Calculated properties

| Compound | Space group | Case | Theory | Lowest optical phonon at the zone centre (negative if imaginary) [cm⁻¹] |
|---|---|---|---|---|
| sulphur | #154 | under uniaxial strain of -3% in the [1-100] direction | PET-MAD-S 1.6+D3(BJ) (machine-learned potential) | 120.0 |
| Ni$_6$InSn | #123 | - | MACE-MPA-0 (machine-learned potential) | 108.4 |
| HfNiSi | #216 | under uniaxial strain of +2.25% in the [001] direction | optB86b-vdW | 232.2 |
| 1T-hafnium diselenide | #164 | - | PBE+D3(BJ) | 94.56 |
| C15 ThRu$_2$ | - | biaxial ε$_∥$ = +1%, (001) plane | r2SCAN | 21.15 |
| boron phosphide | #187 | - | rev-vdW-DF2 | 42.72 |
| Pb$_2$Hf$_2$N$_3$F$_3$ | #47 | - | PBE | -196.5 |
| 3R-MoSSe | #160 | biaxial ε$_∥$ = -3%, (0001) plane | MACE-MPA-0+D3(BJ) (machine-learned potential) | 202.8 |
| Ag2InSn | Cmmm | - | PET-MAD-S 1.6 (machine-learned potential) | 43.42 |
| NiAs-type SnCu | - | uniaxial strain ∥ [0001]: +1%, transverse dimensions constant | r2SCAN | 105.8 |
| RuIrSi$_4$ | #166 | - | PET-OMat-S (machine-learned potential) | 73.14 |
| Ag$_2$CoSn | #225 | - | SevenNet-0 (machine-learned potential) | 55.41 |